DFT results

orthorhombic Ir4ZnB3 (iridium zinc boride) (Amm2); r2SCAN; magnetic moment 0.0 μB/atom
hexagonal AcN (actinium nitride) (P63mc); r²SCAN+rVV10; magnetic moment 0.0 μB/atom
La2Al4H (P-4m2); r2SCAN; magnetic moment 0.1 μB/atom
ErRh2B2C (I4/mmm); r2SCAN (remark: 4f moments left out); magnetic moment 0.0 μB/atom
tetragonal K6Zn2O5 (potassium zinc oxide) (P42/mnm); r2SCAN; magnetic moment 0.0 μB/atom
LiLa2Ru (Fm-3m); r²SCAN+rVV10; magnetic moment 0.0 μB/atom
AcRu4B4 (P42/n); r2SCAN; magnetic moment 0.0 μB/atom
hexagonal NdRu3B2 (neodymium ruthenium boride) (P6/mmm); r2SCAN (remark: 4f moments left out); magnetic moment 0.0 μB/atom